* triclinic Hf2ZrSn3N8 (P1, No. 1), neutral Sn vacancy (V_{Sn}) (site 3 of 3), 28-atom simulation cell, with respect to the elemental phases: DFT (PBEsol) (remark: doubtful) defect formation energy 7.92 eV
* gallium antimonide, neutral Ga vacancy (V_{Ga}), 32-atom supercell, Sb-rich conditions: r2SCAN meta-GGA (remark: doubtful) defect formation energy 1.46 eV
* TaSn2S5Se, neutral Sn vacancy (V_{Sn}) in a sheet, 36-atom simulation cell, with respect to the elemental phases: DFT (PBE) (remark: doubtful: it includes the strain energy of another functional's geometry) defect formation energy 2.47 eV
* hexagonal Ge3Si3N8 (P-6, No. 174), neutral Ge on the Si site (Ge_{Si}), 28-atom simulation cell, with respect to the elemental phases: MACE-MPA-0 (machine-learned potential) defect formation energy 2.55 eV